{"formula": "Mo2Ta2C3", "sg": "C2/m", "xc": "PBEsol+DMFT", "computed energy band gap [eV]": 0.0}
{"formula": "CaCuZn2Sn", "sg": "Fmm2", "xc": "LDA", "near-Fermi-level density of states (DOS, window half-width ≈ 0.4 eV) [states/eV per atom]": 0.443}
{"formula": "InAgCdCa", "sg": "F-43m", "xc": "r2SCAN+SOC", "formation energy per atom [eV per atom]": -0.3}
{"formula": "Pt2PdK2Te4", "sg": "Fmmm", "xc": "LDA", "remark": "doubtful: it relaxed to a cell whose proportions differ from the given one's by over 8%", "average volume per atom [Å^3/atom]": 28}
{"formula": "Hf3Ti2SSe9", "sg": "P3m1", "xc": "vdW-DF2", "average volume per atom [Å^3/atom]": 26}
{"formula": "tetragonal YNbO4", "sg": "I41/a", "case": "+2.4% biaxial strain in the (001) plane", "xc": "BLYP", "computed energy band gap [eV]": 3.8, "lab value": "unstrained YNbO4 (C2/c): optical gap = 4.1 eV (absorbance spectrum)"}
{"formula": "SnMnLi2Se4", "sg": "I-4", "case": "-1.5% equibiaxial strain in (001)", "xc": "TASK", "magnetic moment [μB per atom]": 0.0}
{"formula": "Mo2V3", "sg": "R-3m", "xc": "mBEEF", "formation energy per atom [eV per atom]": -0.1}